DFT results

Calculations on AgCuAl (space group I4mm, #107) with HSEsol yield a D(E) averaged from about 0.2 eV below to about 0.2 eV above E_F of 0.176 states/eV per atom and a ⟨v_F⟩ of 13.25 10⁵ m/s.
With HSE06, we obtain for Cs₃PS₃ (space group R3m, #160) (+1.5% [1-100] uniaxial strain, lateral dimensions fixed) a theoretical direct gap E_g,dir of 3.457 eV, a strain energy per atom of 0.263 meV atom⁻¹ and a uniaxial tensile stress (negative in compression) of 0.240 GPa.
With PBEsol+DMFT, we obtain for SnV₃CGe₃ (space group P3m1, #156) (in the SnSi₃CGe₃ lattice) a theoretical energy gap of 0.00 eV.
With PBEsol, we obtain for ordered Mg₀.₃₇₅Zn₀.₆₂₅S₀.₆₂₅Se₀.₃₇₅ (space group P3m1, #156) a directionally averaged hole effective mass (harmonic mean) of 0.391 m₀, a Voigt–Reuss–Hill shear modulus of 24.80 GPa, an isotropic Young's modulus in the Voigt–Reuss–Hill (VRH) scheme of 65.97 GPa, an elastic constant C11 of 101.3 GPa and an elastic constant C12 of 51.56 GPa.
Calculations on ordered In₀.₈Ga₀.₂P₀.₄Sb₀.₆ (space group R3m, #160) with PET-OMat-S (machine-learned potential) yield a Voigt–Reuss–Hill shear modulus of 21.99 GPa, an isotropic Young's modulus in the Voigt–Reuss–Hill (VRH) scheme of 56.45 GPa, an elastic constant C11 of 75.22 GPa, an elastic constant C12 of 28.32 GPa, an elastic constant C13 of 24.76 GPa and an elastic constant C33 of 84.95 GPa.
With HSE06, we obtain for KBrF2 (space group P63/mmc) (remark: without LO-TO splitting) an ω_max(Γ) of 518 1/cm.
Calculations on ordered Ga₀.₆Al₀.₄P₀.₆Sb₀.₄ (space group R3m, #160) (in the Ga₃Al₂P₃As₂ lattice) with PBEsol yield a D(E) averaged from about 0.2 eV below to about 0.2 eV above E_F of 0.061 states/eV per atom.
Calculations on ordered Ba₀.₅Ca₀.₅VNiSb₂ (space group C222, #21) with r2SCAN yield a calculated density of 6.151 g/cc, a mean nearest-neighbour distance of 2.781 Å, a length of lattice vector a of 6.057 Å, a b-axis lattice constant of 12.98 Å, a unit-cell edge length c of 6.070 Å and an average distance d_avg from Ba to the 20 nearest atoms of 3.821 Å.
Calculations on LiNaGeF₆ (space group P312, #149) with PET-MAD-S 1.6 (machine-learned potential) yield an elastic constant C44 of 22.79 GPa, a polycrystalline Poisson's ratio ν (Hill average) of 0.254, a longitudinal wave velocity of the polycrystalline aggregate of 4.550 km/s, a transverse sound velocity v_t of the polycrystalline aggregate of 2.615 km/s and a Debye temperature (elastic) of 379.6 K.
Calculations on GeSi2 (space group I41/amd) (at 1 GPa) with PET-MAD-S 1.6 (machine-learned potential) yield an average lattice thermal conductivity at 300 K of 67.46 W m⁻¹ K⁻¹, a κ_L (⊥ c, 300 K) of 78.06 W m⁻¹ K⁻¹, a c-axis lattice thermal conductivity at 300 K of 46.28 W m⁻¹ K⁻¹ and a κ_l,avg (300 K, no isotope scattering) of 78.66 W m⁻¹ K⁻¹.
With PET-OMAD-S (machine-learned potential), we obtain for LaSi₅ (space group Immm, #71) a ΔH_f of -0.24 eV per atom.
Calculations on PtCdAgZn (space group P4mm, #99) with vdW-DF3-opt2 yield a volume of 16.7 Å³/atom.
With r2SCAN, we obtain for BaSr₂Cu₆Al₃ (space group C2/m, #12) a volume of 21.7 Å³/atom.
Calculations on strontium hafnate (SrHfO₃) (space group R-3, #148) with r2SCAN (remark: without LO-TO splitting) yield an ω_max(Γ) of 665 1/cm.
Calculations on BaCa₂Zn (space group P4/mmm, #123) with HISS+SOC yield a D(E) averaged from about 0.2 eV below to about 0.2 eV above E_F of 0.852 states/eV per atom and a ⟨v_F⟩ of 3.650 10⁵ m/s.
Calculations on CaPbCdO2Cl2 (space group Cm) with HSE06 (remark: doubtful: it includes the strain energy of another functional's geometry) yield a ΔH_f of -1.74 eV per atom.
With HSE06, we obtain for ordered Ba₀.₄Sr₀.₄Ca₀.₂O (space group Cm, #8) (remark: doubtful) a directionally averaged hole effective mass (harmonic mean) of 0.932 m₀.
With r2SCAN, we obtain for CoZn₃ (space group I4/mmm, #139) (in the CoPt₃ lattice) (remark: without LO-TO splitting) an ω_max(Γ) of 177 1/cm.
With r2SCAN+D3(BJ), we obtain for GeBiTe2Se (space group C2) (+0.5% biaxial strain in the (001) plane) a theoretical energy gap of 0.50 eV.
Calculations on WIr2Ni (space group I4/mmm) with HSE06 (remark: without LO-TO splitting) yield an ω_max(Γ) of 249 1/cm.
Calculations on PdS2Cl6 (space group P-1) (at 1 GPa) with r2SCAN+D3(BJ) (remark: doubtful: it relaxed to a cell whose proportions differ from the given one's by over 8%; without LO-TO splitting) yield an ω_max(Γ) of 499 1/cm.
With PBEsol, we obtain for rhombohedral double perovskite Ba₂BiTaO₆ a wavenumber of the lowest-lying optical phonon at the Brillouin zone centre (negative if imaginary) of 16.65 1/cm.
Calculations on ordered Ba₀.₅Sr₀.₅Au₂ (space group Immm, #71) with MACE-MPA-0 (machine-learned potential) yield a wavenumber of the lowest-lying optical phonon at the Brillouin zone centre (negative if imaginary) of 24.70 1/cm.
Calculations on RePtMo₂S₈ (space group P-6m2, #187) with rVV10 yield an incompressibility of 49 GPa.